Simulation summary

- unmodified Cu2O (111) surface, ordered monolayer of the alcohol C12H26O (R-OH → RO* + H*, R = dodecyl, H* on a surface anion), molecules packed at 4.84 per nm², 3 to a cell: r²SCAN+rVV10 on rev-vdW-DF2 geometries (remark: this kind of calculation missed its lab check; such changes were mostly too negative; a non-stoichiometric surface may be more stable; not every molecule is bonded to the surface; protons moved, so the layer isn't quite the equation's product; includes a rearrangement of the surface) work function change upon coating (vacuum level shift, no band bending) -1.64 eV
- pristine (101) face of TiO2 in the anatase structure, ordered monolayer of the carboxylic acid C13H26O2 (R-COOH → RCOO* + H*, R = dodecyl, H* on a surface anion), molecules packed at 2.58 per nm², 1 to a cell: BEEF-vdW on rev-vdW-DF2 geometries (remark: this kind of calculation missed its lab check; such changes were mostly too negative) work function change upon coating (vacuum level shift, no band bending) -1.06 eV
- bare (110)-oriented molybdenum surface, ordered monolayer of the amine C12H27N (R-NH2 → RNH2*, R = dodecyl), molecules packed at 3.58 per nm², 1 to a cell: optB88-vdW on rev-vdW-DF2 geometries (remark: this kind of calculation missed its lab check; such changes were mostly too negative; noisy by about 0.05 eV) change in work function after coating (Δφ) -2.33 eV
- bare (111)-oriented copper surface, ordered monolayer of the phosphonic acid C11H23O3P (R-PO(OH)2 → RPO3H* + ½ H2, R = undec-10-enyl), molecules packed at 3.64 per nm², 1 to a cell: BEEF-vdW on rev-vdW-DF2 geometries (remark: this kind of calculation missed its lab check; such changes were mostly too negative) change in work function after coating (Δφ) -0.58 eV
- pristine m-WO3(001), ordered monolayer of the thiol C6H5F9S (R-SH → RS* + H*, R = 1H,1H,2H,2H-perfluorohexyl, H* on a surface anion), molecules packed at 1.84 per nm², 1 to a cell: rev-vdW-DF2 (remark: this kind of calculation missed its lab check; such changes were mostly too negative; protons moved, so the layer isn't quite the equation's product) work function change upon coating (vacuum level shift, no band bending) -0.46 eV
- (111) face of Si with one Si–H bond per top-layer atom, ordered monolayer of the alkene C14H12 (Si-H* + R-CH=CH2 → Si-CH2CH2R*, R = biphenyl-4-yl), molecules packed at 3.91 per nm², 2 to a cell: optB88-vdW on rev-vdW-DF2 geometries (remark: this kind of calculation missed its lab check; such changes were mostly too negative) work function change upon coating (vacuum level shift, no band bending) -0.46 eV
- unmodified TiN (100) surface, ordered monolayer of the thiol C6H6S (R-SH → RS* + ½ H2, R = phenyl), molecules packed at 3.2 per nm², 2 to a cell: rev-vdW-DF2 (remark: this kind of calculation missed its lab check; such changes were mostly too negative) change in work function after coating (Δφ) 1.00 eV
- bare (0001)-oriented ruthenium surface, ordered monolayer of the thiol C12H26S (R-SH → RS* + ½ H2, R = dodecyl), molecules packed at 5.29 per nm², 1 to a cell: BEEF-vdW on rev-vdW-DF2 geometries (remark: this kind of calculation missed its lab check; such changes were mostly too negative) change in work function after coating (Δφ) -2.26 eV
- pristine α-Al2O3(0001), ordered monolayer of the alcohol C18H38O (R-OH → RO* + H*, R = octadecyl, H* on a surface anion), molecules packed at 3.41 per nm², 2 to a cell: rev-vdW-DF2 (remark: this kind of calculation missed its lab check; such changes were mostly too negative) work function change upon coating (vacuum level shift, no band bending) 0.25 eV
- bare (111)-oriented gold surface, ordered monolayer of the phosphonic acid C8H19O3P (R-PO(OH)2 → RPO3H* + ½ H2, R = octyl), molecules packed at 3.43 per nm², 1 to a cell: rev-vdW-DF2 (remark: this kind of calculation missed its lab check; such changes were mostly too negative; without the herringbone reconstruction) change in work function after coating (Δφ) -0.83 eV
- 2×1 reconstruction of Ge(100) with one H at each end of every dimer, ordered monolayer of the alkyne C12H5F17 (Ge-H* + R-C≡CH → Ge-CH=CHR*, R = 1H,1H,2H,2H-perfluorodecyl), molecules packed at 3.13 per nm², 2 to a cell: rev-vdW-DF2 (remark: this kind of calculation missed its lab check; such changes were mostly too negative) work function change upon coating (vacuum level shift, no band bending) 0.85 eV
- pristine m-HfO2(-111), ordered monolayer of the carboxylic acid C13H26O2 (R-COOH → RCOO* + H*, R = dodecyl, H* on a surface anion), molecules packed at 4.58 per nm², 2 to a cell: r²SCAN+rVV10 on rev-vdW-DF2 geometries (remark: this kind of calculation missed its lab check; such changes were mostly too negative) work function change upon coating (vacuum level shift, no band bending) -1.52 eV
- bare (110)-oriented tantalum surface, ordered monolayer of the phosphonic acid C8H19O3P (R-PO(OH)2 → RPO3H* + ½ H2, R = octyl), molecules packed at 3.72 per nm², 2 to a cell: rev-vdW-DF2 (remark: this kind of calculation missed its lab check; such changes were mostly too negative) change in work function after coating (Δφ) -2.50 eV
- bare (0001)-oriented cobalt surface, ordered monolayer of the thiol C2H6S (R-SH → RS* + ½ H2, R = ethyl), molecules packed at 5.44 per nm², 2 to a cell: r²SCAN+rVV10 on rev-vdW-DF2 geometries (remark: this kind of calculation missed its lab check; such changes were mostly too negative) change in work function after coating (Δφ) -1.82 eV
- bare (110)-oriented tungsten surface, ordered monolayer of the sulfonic acid C12H26O3S (R-SO3H → RSO3* + ½ H2, R = dodecyl), molecules packed at 3.54 per nm², 1 to a cell: optB88-vdW on rev-vdW-DF2 geometries (remark: this kind of calculation missed its lab check; such changes were mostly too negative; noisy by about 0.05 eV) change in work function after coating (Δφ) -3.07 eV
- α-cristobalite SiO2(101) with 4.9 single silanols per nm², ordered monolayer of the aminosilane C15H35NSi (O-H* + R-SiMe2(NMe2) → O-SiMe2R* + HNMe2, R = undecyl), 2.45 molecules per nm², 2 per cell: optB88-vdW on rev-vdW-DF2 geometries (remark: this kind of calculation missed its lab check; such changes were mostly too negative) work function change upon coating (vacuum level shift, no band bending) -0.74 eV
- bare Ir(111), ordered monolayer of the thiol C8H18S (R-SH → RS* + ½ H2, R = octyl), 4.49 molecules per nm², 2 per cell: rev-vdW-DF2 (remark: this kind of calculation missed its lab check; such changes were mostly too negative) change in work function after coating (Δφ) -2.12 eV
- 4H-SiC(0001), with one OH on each top Si atom, ordered monolayer of the aminosilane C22H49NSi (O-H* + R-SiMe2(NMe2) → O-SiMe2R* + HNMe2, R = octadecyl), 2.04 molecules per nm², 1 per cell: rev-vdW-DF2 (remark: this kind of calculation missed its lab check; on the hexagonally stacked one of this polytype's two terraces; such changes were mostly too negative) work function change upon coating (vacuum level shift, no band bending) -0.02 eV
- bare Ag(111), ordered monolayer of the thiol C6H6S (R-SH → RS* + ½ H2, R = phenyl), 3.97 molecules per nm², 2 per cell: rev-vdW-DF2 (remark: this kind of calculation missed its lab check; without the metal adatoms that real thiolates bind; such changes were mostly too negative) change in work function after coating (Δφ) -0.56 eV